Computed values

Task: estimate the r2SCAN result for an In atom (neighbours O at 2.03, 2.08, 2.09, 2.20 and 2.30 Å; nearest metal Ga at 3.22 Å; 5.12 Å from the defect) at an O vacancy (charge +1; the missing O was bonded to 3 Ga; nearest metals Ga at 1.8 Å, Ga at 2.0 Å, Ga at 2.5 Å, In at 3.4 Å and Ga at 3.9 Å) in amorphous In-Ga oxide (In:Ga = 1:1) (remark: not checked against measurements; a learned potential made the glass; it may ionize in a larger cell; this method's Ga and In couplings were 30 to 70% too small in two measured radicals; the isotropic part lacks core polarization; this form is never the stable one in HSE06).
Answer: a_iso(¹¹⁵In) 278 MHz, smallest-magnitude eigenvalue of the In-115 hyperfine matrix 274 MHz, principal ¹¹⁵In hyperfine coupling constant of intermediate magnitude 275 MHz and largest-magnitude principal value of the ¹¹⁵In hyperfine tensor 285 MHz

Q: What does r2SCAN+rVV10//rev-vdW-DF2 give for the fragmentation of surface-bound SiF3N(CH3)2 into surface-bound N(CH3)2 and SiF3 on the Si-terminated (021) plane of C49-type TiSi2 (a shortest, b longest) (remark: not checked against measurements)?
A: The ΔE_rxn (species adsorbed separately) is -0.79 eV.